| crystal | symmetry | theory | result |
|---|---|---|---|
| CsBa2Zn2F9 | No. 160 | DFT (r2SCAN) | electrons per atom (filled shells, Cs 5p) 5.9; band centre from the valence band top (filled shells, Cs 5p) -4.76 eV; electrons per atom (filled shells, Ba 5p) 6.0; band centre from the valence band top (filled shells, Ba 5p) -9.71 eV; electrons per atom (filled shells, Zn 3d) 10; band centre from the valence band top (filled shells, Zn 3d) -2.96 eV |
| YScTe2 | No. 160 | r2SCAN+rVV10 | electrons per atom (filled shells, Y 4d) 2.3; band centre from the Fermi level (filled shells, Y 4d) -2.91 eV; electrons per atom (filled shells, Sc 3d) 1.9; band centre from the Fermi level (filled shells, Sc 3d) -2.95 eV; electrons per atom (filled shells, Te 5s) 1.7; band centre from the Fermi level (filled shells, Te 5s) -12.75 eV |
| MnPd4Au2 | No. 1 | DFT (r2SCAN) | electrons per atom (filled shells, Mn 3d) 5.4; band centre from the Fermi level (filled shells, Mn 3d) -3.16 eV; electrons per atom (filled shells, Pd 4d) 9.4; band centre from the Fermi level (filled shells, Pd 4d) -2.35 eV; electrons per atom (filled shells, Au 5d) 9.7; band centre from the Fermi level (filled shells, Au 5d) -4.33 eV |
| Pt2O3F2 | No. 2 | DFT (r2SCAN) | electrons per atom (filled shells, Pt 5d) 7.6; band centre from the Fermi level (filled shells, Pt 5d) -4.72 eV; electrons per atom (filled shells, O 2p) 4.8; band centre from the Fermi level (filled shells, O 2p) -4.79 eV; electrons per atom (filled shells, F 2p) 5.5; band centre from the Fermi level (filled shells, F 2p) -5.98 eV |